hydrogen-terminated germanium (111) with one Ge-H bond per top-layer atom, etch step (*Ge)GeCl3 + HCl(g) → *GeH + GeCl4(g) (HCl breaking the last Ge-Ge back bond), 1.25 nm² surface cell by rev-vdW-DF2//r²SCAN+rVV10 (remark: not checked against measurements) -> ΔE_ads prior to reaction (< 0 when bound) -0.24 eV, reaction energy ΔEr (free reactants → free products) 0.51 eV, ΔE_rxn from isolated reactants to adsorbed products (before desorption) 0.30 eV, energy required to desorb the volatile reaction product 0.21 eV
H-terminated Si(100)-(2×1) with one H per dimer atom, reaction Si-H* + Mg(EtCp)2 → Si-Mg(EtCp)* + EtCpH (ligand exchange on a hydrogen-ended surface), 1.18 nm² supercell by HSE06-D3(BJ)//r²SCAN+rVV10 with a ωB97M-V cluster correction (remark: not checked against measurements) -> activation energy Ea measured from the adsorbed state 1.59 eV, TS energy relative to isolated reactants 0.77 eV, reverse activation energy relative to the adsorbed products 0.93 eV, overall barrier for reaction and desorption, taken as the largest uphill energy difference from any earlier to any later state 1.59 eV
SnO2 (tetragonal, P42/mnm) with 2.08% Pb occupancy of the Sn site (5.7×10²⁰ cm⁻³), periodic charge-neutral doping, pristine r2SCAN lattice constants, SOC not included by TASK on r²SCAN geometries (remark: not checked against measurements) -> shift of the valence band maximum on doping, referenced to the host atomic cores -0.006 eV, Bloch spectral weight of the VB edge 100 %, Pb character of the VBM 0.0 %, ΔEC on doping (host-core aligned) -0.110 eV, retained spectral weight at the conduction band minimum (CBM) 95 %, CBM weight on Pb 7.1 %
H-covered AlN(000-1) surface, reaction Mg(C5H5)2(g) + H* → MgC5H5* + C5H6(g) (exchange with a surface group; the molecule's C atom bonds to the surface group's H atom, and the rest of the molecule stays on the surface) at a surface N atom, H adatoms at 0.75 per surface atom, 1.00 nm² cell by r²SCAN+rVV10 (remark: not checked against measurements) -> adsorption energy of the reactant before it reacts (negative values mean binding) -0.97 eV, energy of reaction from isolated reactants to adsorbed products, before any product desorbs -0.59 eV, E_des (product) 0.61 eV
bare C54-phase TiSi2(001), C atom (bonded to 3 H and N; C-N 1.47 Å; one of 3 alike) of intact adsorbed W(NtBu)2(NMe2)2, surface coverage 0.64 nm⁻² by PBEsol ΔSCF on r²SCAN+rVV10 geometries (remark: its lab check passed, but had no case like this; the thin slab distorts; the surface is metastable, as it has a lower form; partly dissociated, with a bond stretched by over 18%; a bond of the surface opens) -> BE(C 1s) relative to the Fermi edge with single-line experimental calibration 285.15 eV
one Ga atom on free-standing monolayer InSe with one Se vacancy in the upper face by HSE06+rVV10 on r²SCAN+rVV10 geometries (remark: not checked against measurements; a trap on the path costs more to leave) -> Ea for penetration of the sheet from above, from the landing site 1.60 eV, bottom-to-top penetration barrier (Eb) from the as-landed adsorbed state 1.61 eV
NTa (space group P-62m), interstitial Ga by DFT (r2SCAN) (remark: not checked against measurements; may not be converged with the cell's size; it pushes an atom of N off its site) -> Ga defect formation energy (reference: elemental bulk Ga) 7.95 eV
decomposition of adsorbed Mo(PF3)6 to adsorbed Mo(PF3)5 and adsorbed PF3 on Mo(110) with 4.6 preadsorbed N atoms per nm², surface cell area 1.75 nm² by harmonic transition-state theory on RPBE//rev-vdW-DF2 (remark: the layer rearranges into a higher form than its reference, and a lower one may exist; an adsorbed state may be short-lived; the search may have missed a lower arrangement of the layer; only an estimate, as no saddle converged) -> lg(k_rev/s⁻¹) at 300 °C, site-normalised, unit coverages -8.7
non-crystalline InGaZnO4, O atom (bonded to 3 In and 1 Zn; 3.48 Å from the defect) at an O vacancy holding one H (charge -1; as H on metal; the missing O was bonded to 1 Ga and 3 Zn; nearest metals Zn at 1.6 Å, Zn at 1.8 Å, Ga at 1.9 Å, Zn at 2.0 Å and In at 3.4 Å) by LAK on r²SCAN geometries (remark: such values missed their lab check; a learned potential made the glass; metals trap two of the electrons, and in HSE06 such forms are almost never as stable as charge +1) -> ¹⁷O NMR quadrupolar coupling parameter C_Q -2.88 MHz
Al2AsSb (space group P-4m2), interstitial Pd, chemically ordered alloy by hybrid DFT (HSE06) (remark: a lower state may be missing; unreliable, as a larger cell changes the relaxation energy greatly; this method missed its lab check on levels) -> dFC (electron capture, initial charge state +1) 0.22 eV, mean phonon energy ħω for electron capture at q = +1 24 meV
aqueous-phase [Cu(C2H2N3)(C2H3N3)(H2O)3]+, square pyramidal, doublet, ligand bound by 2 ring N, protonated at ring N; ligand, in any protonation state: 1,2,4-triazole by ωB97M-V/SMD//B3LYP-D4 with no outer waters -> lowest Wiberg bond order from Cu to the ligand's ring N 0.24, highest Wiberg bond order from Cu to the ligand's ring N 0.30, min. Cu–O(aqua) Wiberg bond order (WBO) 0.06, maximum Cu–OH₂ Wiberg bond index 0.17
zinc-blende CSi, interstitial Pt, in the q = +2 charge state by PBEsol (partly with r²SCAN force constants) + T-matrix (remark: not checked against measurements; the defect's scattering is probably a little low; a charged defect's resonance can depend on the cell's size; from a small supercell, whose images affect the defect strongly) -> lowest-lying phonon scattering resonance frequency, phase-shift derived, sharp or broad 2.6 THz
Co(tmeda)(CH3)Cl* + H* → Co(tmeda)Cl* + CH4* on the Co(0001) surface, tmeda: tetramethylethylenediamine by optB88-vdW//rev-vdW-DF2 (remark: the same calculation in rev-vdW-DF2 missed its lab check; the barrier may be far too high, as the path may not begin at the reactant's lowest pose; only an estimate, as no saddle converged; further bonds break past the saddle) -> E_act vs. separately adsorbed reactants 1.52 eV
Si0.75Ge0.25(001) channel strained to Si with HfO2/SiO2 as gate dielectric, Si dangling bond (backed by two Ge and one Si) with added F (charge 0; at the Si0.75Ge0.25/SiO2 interface at the channel's lower face; nearest its centre are F at 0.8 Å, Si at 0.8 Å and Ge at 2.7 Å) in a stack by PBEsol on HSE06 geometries (remark: atoms' shifts narrowly missed their lab check; one small model of the interface; the alloy is an ordered stand-in) -> initial-state O 1s binding energy shift due to the defect, for a single atom 4.2 Å from the defect centre -0.01 eV, defect-induced initial-state Si 2p binding-energy shift averaged over 2 atoms 4.3 Å from the defect center 0.04 eV
β-Ga2O3(010), fluorinated and reconstructed, carrying terminal plus bridging F after substitution of 0.7 O per nm² by 2 F apiece, removal of one surface atom as GaF3(g), 1.37 nm² surface cell by RPBE//r²SCAN+rVV10 (remark: not checked against measurements; a rebuilt layer, which a real surface needn't reach; an upper bound) -> removal energy at the easiest site found, with any ligands taken from the surface 2.74 eV
ZB AsGa, interstitial Br, in the energetically most favorable arrangement on its migration route by DFT (r2SCAN) (remark: this method missed its lab check) -> lowest principal value of the force dipole tensor at defect charge q = +1, Fermi level at the top of the valence band (positive when it dilates the crystal) 7.7 eV, P2 (principal elastic dipole components ordered P1 ≤ P2 ≤ P3, positive = expansive), q = +1, EF = E_VBM 8.6 eV, maximum eigenvalue of the elastic dipole tensor Pij for q = +1 and EF = E_VBM (positive = expansive) 26.9 eV
h-BN (space group P63/mmc), C–vacancy complex (C_B–V_N), at the measured lattice, charge -1, spin 1/2, about C1 symmetry, nucleus: B with 2 N at 1.44 to 1.54 Å and 1 C at 1.71 Å, 1.71 Å from the atom with the most spin by hybrid DFT (HSE06) (remark: this charge is never the stable one) -> nuclear quadrupole coupling constant of ¹¹B 3.42 MHz, nuclear quadrupole coupling asymmetry η 0.22, net spin within the atom's Voronoi cell 0.041 electrons, Ns↑ − Ns↓ in the atom's PAW sphere -0.005 electrons, p-orbital spin population in the atom's PAW sphere 0.005 electrons
zinc-blende SiGe (space group F-43m), Ni on Si's site, an ordered alloy, charge +1, spin 1/2, about C3v symmetry, nucleus: Ni with 4 Ge at 2.31 to 2.35 Å, part of the defect and with the most spin by PBEsol on HSE06 geometries (remark: transition-metal guests' couplings missed their lab check; sensitive to the k-mesh; rough, as it's sensitive to the k-mesh; the orbital term is left out, and may be large) -> ⁶¹Ni anisotropic hyperfine coupling (A∥ − A_iso)/2 -23.8 MHz
H2* dissociation to 2 H* on RuAl(100) (Al-terminated, 5.6 Cl/nm² precoverage), surface cell area 1.07 nm² by r²SCAN+rVV10//rev-vdW-DF2 (remark: the same calculation in rev-vdW-DF2 missed its lab check on clean surfaces' barriers; the search may have missed a lower arrangement of the layer) -> activation energy from the adsorbed reactant 1.06 eV, activation energy of the reverse reaction from the separately adsorbed products 1.78 eV, saddle-point energy with respect to the gaseous reactant 0.79 eV, transition-state destabilization relative to the clean surface, both energies referenced to the gas (positive = less stable) -0.01 eV
initially bare diamond(100), with symmetric dimers (2×1), after adsorbing 11.9 HF per nm², 1.01 nm² cell by r²SCAN+rVV10 (remark: from a provisional projection; r2SCAN+rVV10's magnetism here may be an artefact) -> average H–C ICOHP of added H bonded to 1 C -8.57 eV, ICOBI_avg (H–C) for added H with 1 H–C bonds 0.90
amorphous In-Ga-Zn oxide (In:Ga:Zn = 1:2:1), O atom (bonded to 1 In and 2 Ga; 3.04 Å from the defect) at interstitial H (charge -1; as H on metal; nearest metals Ga at 1.7 Å, In at 2.1 Å, Zn at 3.5 Å, Ga at 3.6 Å and Ga at 3.8 Å) by DFT (r2SCAN) (remark: not checked against measurements; a learned potential made the glass; usually not the lowest form at this charge; includes a lasting rearrangement of the glass; without the cell's charged background, about 0.2 eV higher per unit of positive charge; with the core hole its sign may differ) -> initial-state contribution to the O 1s binding energy shift from the average over O atoms in the defect-free film 0.26 eV, O 1s binding energy shift in the initial-state approximation, relative to the same atom without the defect 0.04 eV
glassy SnO2, reaction Sn-O + H2O → Sn-OH + H-O of one molecule with one Sn-O bond, breaking one 2.05 Å bond, chosen for its low saddle-point energy, between an attacked Sn with 5 O ligands and a leaving O linking 3 Sn at 106° and 126° to the bond by PBE0-D3(BJ) on r²SCAN+rVV10 geometries (remark: barely checked against measurements; a learned potential made the glass; other bonds change too; probably about 0.2 eV too low, to judge by coupled cluster on molecules; the search is unsure in glasses with a metal; next to no barrier is left with zero-point energy; the attacked bond doesn't fully break) -> ETS − E(lowest state of the molecule beside the bond) 0.05 eV
IrSi (space group Pnma), vacancy-mediated Bi diffusion, Si-substitutional, in a pair with V_Si, axes chosen so that c > a > b by optB86b-vdW on r²SCAN geometries (remark: the same calculation in r2SCAN missed its lab check; an upper bound) -> activation energy for diffusion with a frozen-in vacancy concentration 0.89 eV
Mn-substituted InAs (F-43m, 3.12% Mn occupancy on the In site, 5.6×10²⁰ cm⁻³), periodic impurities in the neutral charge state, lattice vectors from r2SCAN+rVV10 before doping by DFT (r2SCAN) (remark: not checked against measurements) -> ⟨Δa/a⟩ expected on full cell relaxation -0.182 %, linear lattice strain per unit dopant concentration -3.27 Å^3, calculated lattice-strain component of ΔEg upon doping 0.030 eV
SiH4 adsorbed on Si-terminated tetragonal MoSi2(112) precovered with 6.5 Br per nm², 1.24 nm² cell by rev-vdW-DF2 (remark: this method missed its lab check on clean surfaces; the surface itself rearranges; the layer has a lower arrangement that the search missed) -> adsorption energy, with more negative values meaning stronger binding -0.22 eV, change in E_ads with respect to the pristine surface (positive = less strongly bound) 0.00 eV
MFM capacitor at V = 0 (film: Pca21 Hf0.5Zr0.5O2 (001), both electrodes: Au (110)), 8 cation layers, ordered alloy, fcc Au strained to match the film, abrupt interfaces, single domain, polarization referenced to cubic fluorite, layers numbered along the polarization direction by r²SCAN+rVV10 (remark: not checked against measurements; the electrode is strained by up to 6.0%; an electrode reconstructed) -> DOS at the Fermi level in cation layer 1 0.011 per eV per cation, DOS at the Fermi level in cation layer 2 0.00086 per eV per cation, DOS at the Fermi level in cation layer 3 4e-05 per eV per cation, DOS at the Fermi level in cation layer 4 4e-06 per eV per cation, DOS at the Fermi level in cation layer 5 2.1e-05 per eV per cation, DOS at the Fermi level in cation layer 6 0.00025 per eV per cation
cubic O3Y2, F–N complex (F_O–N_O), in the q = 0 charge state by DFT (r2SCAN) -> average Bader charge of 2 Y atoms 1.8 Å from the defect center 2.15 e, Bader charge on a single O atom at 2.8 Å from the defect centre -1.47 e, Bader charge on a single O atom at 2.9 Å from the defect centre -1.47 e, Bader charge on a single O atom at 3.0 Å from the defect centre -1.47 e, Bader charge on a single O atom at 3.1 Å from the defect centre -1.46 e, Bader charge on a single Y atom at 3.2 Å from the defect centre 2.21 e
gas-phase dissociative electron attachment e⁻ + P(OH)(OiPr)2 → P(OiPr)2⁻ + OH by ωB97M-V//ωB97X-D3(BJ) (remark: not checked against measurements) -> thermochemical reaction threshold ΔE(0 K) 3.86 eV
ordinary Si-Si bond close to the interface of SiO2 with Si0.75Ge0.25(001) coherently strained to Si, 1.5 Å into the Si0.75Ge0.25 from interface 1, total charge 0, reaction: Si-Si + H2O → Si-OH + H-Si by DFT (r2SCAN) (remark: one path at one site in one model; a route with other bond changes is lower; HSE06 and r2SCAN have different tops; not checked against measurements) -> activation energy of the forward reaction 3.28 eV, reverse barrier 3.31 eV
gaseous InMe2(dmae), name: (2-dimethylaminoethoxo)dimethylindium by G0W0@ωB97X-D3(BJ)//ωB97X-D3(BJ) (remark: not checked against measurements) -> binding energy of occupied level 8, counted from the highest, with levels of like energy grouped 13.4 eV, binding energy of occupied level 9, counted from the highest, with levels of like energy grouped 13.8 eV, binding energy of occupied level 10, counted from the highest, with levels of like energy grouped 14.0 eV, binding energy of occupied level 11, counted from the highest, with levels of like energy grouped 14.7 eV, binding energy of occupied level 12, counted from the highest, with levels of like energy grouped 15.1 eV, binding energy of occupied level 13, counted from the highest, with levels of like energy grouped 16.3 eV
reaction Ti(N(CH3)2)2Cl2* → Ti(N(CH3)2)2Cl* + Cl* on Al-terminated Al3Ti(110) precovered with 8.6 C per nm², surface cell area 1.4 nm² by RPBE//rev-vdW-DF2 (remark: the surface itself rearranges; the layer rearranges into a higher form than its reference, and a lower one may exist; an adsorbed state may be short-lived; the layer rearranges into a lower form than its reference; the layer has a lower arrangement that the search missed; the barrier may be too high, as the path starts above the reactants' lowest state; counts from the reactant's rearranged layer; may include a further rebuilding of the surface; the barrier may be too low, as DFT didn't follow the whole path) -> activation energy of the reverse reaction from the separately adsorbed products 1.20 eV
amorphous In-Zn-O with In:Zn = 2:1, In atom (bonded to 5 O; to 6 O without the defect; 2.77 Å from the defect) at an O vacancy holding one H (charge +1; as H on metal; the missing O was bonded to 4 In; nearest metals In at 2.1 Å, In at 2.2 Å, In at 2.4 Å, In at 2.8 Å and Zn at 3.7 Å) by DFT (r2SCAN) (remark: such values missed their lab check, which had only other elements; a learned potential made the glass; the structure isn't a minimum in HSE06) -> C_Q (e²qQ/h) of ¹¹⁵In -98 MHz, asymmetry parameter of the nuclear quadrupole interaction 0.48